DFT results

* kesterite-type Cu2Se4SnZn: HSE06 net moment 0.0 μB per atom
* SrTb2Se4 (Pnma): r²SCAN (remark: 4f moments left out) net moment 0.0 μB per atom
* petedunnite (CaO6Si2Zn) (C2/c, #15): r²SCAN net moment 0.0 μB per atom
* Zr-Ru-Al compound Zr6Ru7Al16 (Fm-3m, #225): r²SCAN net moment 0.0 μB per atom
* La3O3Sb (C2/m, #12): r2SCANh net moment 0.0 μB per atom
* V5Ge3 (vanadium germanide) (I4/mcm, #140): r²SCAN net moment 0.0 μB per atom
* Al2CS (P-3m1): optB86b-vdW net moment 0.0 μB per atom
* GeS2 (Ibam): r2SCAN+rVV10 net moment 0.0 μB per atom
* ordered NaSb0.5As2P0.5 (I-4, #82): r2SCAN+rVV10 net moment 0.0 μB per atom
* Ca-Au-Ga compound CaAuGa (Pnma, #62): PBEsol net moment 0.0 μB per atom
* Ba2CuS3 (barium copper sulfide) (Immm, #71): r²SCAN net moment 0.0 μB per atom
* Hg2CdS3 (mercury cadmium sulfide) (Cc, #9): HSE06 net moment 0.0 μB per atom
* wolframite-type ScNbO4 (P2/c): HSE06 net moment 0.0 μB per atom
* GaVO4 (gallium vanadium oxide) (Cmcm, #63): r2SCAN+U net moment 0.0 μB per atom
* Y3Te4 (yttrium telluride) (Pbam, #55): r²SCAN (remark: the magnetic order is undecided) net moment 0.0 μB per atom
* Co2P3O10 (P-1): r2SCAN+U net moment 0.0 μB per atom
* InMg2N4Sb (Pmn21, #31): HSE06 net moment 0.0 μB per atom
* Nb2Co3Ge (niobium cobalt germanide) (P63/mmc, #194): r²SCAN net moment 1.1 μB per atom
* V5Se4 (vanadium selenide) (C2/m, #12): r²SCAN net moment 0.0 μB per atom
* CrB-type LaGa (Cmcm): PBEsol net moment 0.0 μB per atom
* In3LiP2S2 (Fmm2, #42): r²SCAN net moment 0.0 μB per atom
* Au2Cd3In (Pmc21): r²SCAN net moment 0.0 μB per atom
* SSi (Pnma, #62): r2SCAN+rVV10 net moment 0.0 μB per atom
* ordered Hf0.5Ti0.5O2 (P21212, #18): r2SCANh net moment 0.0 μB per atom
* Sc2TaCo3 (Cmmm): r2SCAN+rVV10 net moment 0.4 μB per atom
* Ga2Sb2C4N2H16Se7 (C2/c, #15): r2SCAN+rVV10 net moment 0.0 μB per atom
* HgNiO2 (R-3m): r²SCAN net moment 0.0 μB per atom
* ZrSnO4 (zirconium tin oxide) (Cmmm, #65): r2SCANh net moment 0.0 μB per atom
* Cl6CrFLi4 (R3m, #160): r2SCAN+U net moment 0.0 μB per atom
* Bi2O6Te (Cmce, #64): r2SCANh net moment 0.0 μB per atom
* ThMgCd4 (P6/mmm): r²SCAN net moment 0.0 μB per atom
* Ga2TeSe2 (I41md): r2SCANh net moment 0.0 μB per atom